First-principles data

rev-vdW-DF2 predicts that ordered MoSe1.4Te0.6 [Cm] has a calculated smallest direct gap of 1.226 eV.
DFT-PBE gives ScAl3O6 [Cm] (remark: doubtful: it includes the strain energy of another functional's geometry) a formation energy from the elements of -3.0 eV atom⁻¹.
hybrid DFT (HSE06) gives the CdZnSeTe(11-20) surface [R3m] (d_slab = 6.4 Å) a calculated smallest direct gap of 2.469 eV.
PET-OMAD-S (machine-learned potential) gives InGaS3 [R3c] a bulk modulus B of 79 GPa.
DFT-PBE gives Ag substituting for Cd in wurtzite cadmium(II) oxide (biaxial ε_∥ = -1% on (0001), 25% Ag) a calculated HOMO-LUMO energy gap ΔE_HL of 0.000 eV.
DFT (r2SCAN) predicts that a two-dimensional crystal of orthorhombic germanium monosulfide [Pnma] (3 monolayers) has an electron effective mass of 1.45 m₀.
vdW-DF gives As substituting for S (next to 3 Mo) in MoVS4 [P-6m2] (1 in 16) an average DOS within approximately ±0.4 eV of the Fermi level of 0.416 states/eV per atom, a spin polarization near the Fermi level of -23.85 %, a net μ_spin per cell of 3.208 μB and a largest on-site spin moment of 0.881 μB.
DFT-PBEsol predicts that Hf substituting for Ta in Ta3Pb [Pm-3n] (1 in 24) (remark: doubtful) has an average DOS within approximately ±0.4 eV of the Fermi level of 0.918 states/eV per atom.
HSE06@PBE predicts that a two-dimensional crystal of P-gold monobromide (3 monolayers) has an E_vac − E_CBM of 3.3 eV.
PBE+D3(BJ) predicts that ordered Sn0.75Ge0.25S2 [I-42m] (remark: doubtful) has an average electronic part of the relative permittivity of 6.791 and a n_∞ (orientational average) of 2.606.
DFT-PBEsol gives In substituting for Si (next to 1 Ge, 4 Si and 5 W) in W3GeSi5 [Fmm2] (20% In substitution) an average DOS within approximately ±0.4 eV of the Fermi level of 0.284 states/eV per atom.
PET-MAD-S 1.6+D3(BJ) (machine-learned potential) predicts that a neutral Si interstitial in SiGe7 [Cmm2] (under -1% of biaxial strain in the (110) plane, 32-atom cell, Si-rich) has an E_f of 4.2 eV.
DFT (LDA) gives a neutral Al vacancy (12-fold site) in AgCuAl3 [P3m1] (pure-element reservoirs, 30-atom supercell) (remark: doubtful: it includes the strain energy of another functional's geometry) an E_f of 0.5 eV.
hybrid DFT (HSE06) gives a (100) surface slab of ScIn3Te4 (about 8 Å thick, with sulfur in place of the outermost tellurium) an E_vac − E_VBM of 5.9 eV.
DFT-PBEsol predicts that the β-gallium(III) nitride(110) surface (d_slab = 6.4 Å) has an E_vac − E_VBM of 5.7 eV. Measurements on GaN (P63mc) find an ionisation energy of 7.5 eV (p-type; sum of electron affinity and band gap).
optB88-vdW predicts that Mg4SiGe [P4/mmm] has a mean atomic volume of 22 Å3/atom.
HSE06@PBE gives a neutral Ge interstitial in Ge3Si3N8 [P31c] (28-atom cell) a calculated widest DOS gap near the Fermi level E_F of 2.250 eV and a calculated HOMO-LUMO energy gap ΔE_HL of 1.847 eV.
PET-OMat-S+D3(BJ) (machine-learned potential) gives ordered W0.5Mo0.5Se2 [Pmma] a mean atomic volume of 20 Å3/atom.
PET-OMat-S (machine-learned potential) gives LaIn2Ga4 [Cmm2] (remark: doubtful: the cell and its end members may not have kept one structure) an E_mix (ref. LaIn6 and LaGa6, both P4/nbm) of 38.06 meV per atom.
TPSS predicts that TaVTe8 [P422] has an average DOS within approximately ±0.4 eV of the Fermi level of 0.315 states/eV per atom, a spin polarization near the Fermi level of -0.15 % and a largest on-site spin moment of 0.889 μB.
DFT-PBEsol predicts that the SrGa2Al2(010) surface [C2/m] (d_slab = 6.6 Å) has an electron work function of 3.9 eV.
DFT-PBE gives Co10AgPd3 [Pm] a formation energy from the elements of 0.1 eV atom⁻¹.
DFT-PBE gives the 4H-silicon carbide(10-10) surface (slab thickness 10.7 Å, H-passivated) an E_vac − E_VBM of 5.0 eV.
DFT-PBEsol predicts that B substituting for C (site 3 of 5) in TaSi4C5 [P3m1] (1-in-20 replacement) has a ΔE_sub of 1.1 eV.
DFT-PBEsol predicts that Zn4S3O [P3m1] (remark: doubtful: the cell and its end members may not have kept one structure) has an E_mix (ref. ZnO and ZnS, both P63mc) of 90.56 meV per atom.
DFT (r2SCAN) predicts that NbTa2O6 [P-3m1] has a mean atomic volume of 10 Å3/atom.
DFT-PBE predicts that a neutral Nb vacancy in ScNbInC [P6_3mc] (periodic cell with 32 atoms) has a mean radial shift ⟨Δr⟩ of the defect's first neighbours (negative if inward) of 0.103 angstrom and a maximum host-atom displacement of 0.121 angstrom.
DFT (LDA) predicts that TiSn2S6 [C2/m] (remark: doubtful: it includes the strain energy of another functional's geometry) has a formation energy from the elements of -0.8 eV atom⁻¹.
RPBE predicts that a neutral Ga vacancy in In2GaAs3 [P3m1] (pure-element reservoirs, 24-atom supercell) (remark: doubtful: it includes the strain energy of another functional's geometry) has an E_f of 2.8 eV.
DFT-PBE predicts that the WC-type niobium mononitride(11-20) surface (d_slab = 7.3 Å) has an average DOS within approximately ±0.2 eV of the Fermi level of 0.546 states/eV per atom.
DFT (r2SCAN) gives N substituting for O (4-fold site) in MgCdSn2O6 [R3] (16.7% N substitution) (remark: doubtful) a calculated widest DOS gap near the Fermi level E_F of 0.956 eV.
PW91 predicts that the tetragonal hafnium dioxide(100) surface (d_slab = 7.2 Å) has an E_vac − E_VBM of 5.8 eV.